Simulation summary

Task: estimate the DFT-r2SCAN result for ReTi2B2 (space group P4/mbm).
Answer: bulk modulus 263 GPa

Task: estimate the r2SCAN+rVV10 result for kyawthuite (BiSbO4).
Answer: bulk modulus 111 GPa

Q: What does DFT-r2SCAN give for CdAgLaAs2 (space group P3m1)?
A: The bulk modulus is 70 GPa.

Q: What does DFT-PBEsol give for TaTe4 (space group P4/mcc)?
A: The bulk modulus is 39 GPa.

Task: estimate the DFT-r2SCAN result for Mn4Sb3Te (space group P-6m2).
Answer: bulk modulus 54 GPa

Task: estimate the DFT-r2SCAN result for CoWSi (space group Pnma).
Answer: bulk modulus 274 GPa

Q: What does DFT-r2SCAN give for ordered RhIn0.5Al0.5 (space group P4/mmm)?
A: The bulk modulus is 189 GPa.

Task: estimate the DFT-r2SCAN result for Ni2NaS2 (space group P-3m1).
Answer: bulk modulus 72 GPa

Q: What does DFT-r2SCAN give for Ti3FePd12 (space group P-6m2)?
A: The bulk modulus is 194 GPa.

Q: What does DFT-r2SCAN give for Hf4ScC3N2 (space group R-3m)?
A: The bulk modulus is 244 GPa.

Q: What does DFT-r2SCAN give for Co2Mn (space group P-3m1)?
A: The bulk modulus is 161 GPa.

Q: What does DFT-r2SCAN give for K3TlTe2O6 (space group P-3)?
A: The bulk modulus is 27 GPa.